crystal  functional  remark  activation barrier relative to the adsorbed reactant [eV]
reaction AlCpI* → Al(Cp)* + I* on Al-terminated θ-CuAl2(001)  r²SCAN+rVV10//rev-vdW-DF2  the same calculation in rev-vdW-DF2 missed its lab check; the saddle has no imaginary mode on a rigid slab  0.19
CHCC(O)CCHCHC* → CCHCHCC(C)O* + CH* on Ir(111)  r²SCAN+rVV10//rev-vdW-DF2  the same calculation in rev-vdW-DF2 missed its lab check  1.31